Formula & Space group & Case & Functional & Result \\
\hline
hydroxylated monoclinic HfO2(-111), with 2.3 terminal OH, 2.3 bridging OH and 2.3 H2O per nm² & - & surface Hf atom (bonded to 6 O, and to O of the adsorbate; 2.0 Å below the adsorbate-free surface's top heavy atom) beside intact adsorbed H2O, coverage 0.76 per nm² & r²SCAN on r²SCAN+rVV10 geometries & Bader charge of Hf (ground state) 2.68 e; Bader charge of Hf (with the core hole, counting its charge) 2.83 e \\
hafnium silicate & I4$_{1}$/amd, tetragonal & Ti–vacancy defect pair (TiHf–VHf), charge 0, atom: Hf with 7 O at 1.96 to 2.23 Å, 3.7 Å from the defect & r2SCAN & Bader charge of Hf (ground state) 2.72 e; change in the Bader charge of Hf (from the perfect crystal) -0.02 e \\